DFT results

According to r²SCAN, wurtzite AlN with 8.33% Cr on the cation sublattice (zero stress, single Al₄₄Cr₄N₄₈ SQS, homogeneous polarization switching via the nonpolar h-BN-like phase) (remark: the same calculation in r2SCAN+rVV10 missed its lab check; an electronic state is unsure; real films switch at far lower fields) has an intrinsic coercive field from the maximum slope of the switching path, forward of 24.3 MV/cm and an intrinsic coercive field from the maximum slope of the switching path, backward of 24.6 MV/cm.

At the binary-encounter-Bethe (BEB) theory on Hartree-Fock orbitals with an ωB97M-V threshold level, gaseous GaMe(OH)2 (name: dihydroxo(methyl)gallium) (remark: not checked against measurements) shows a maximum total electron ionization cross section σ_max of 8.98 Å² and an electron energy at the peak of the ionisation cross section of 90 eV.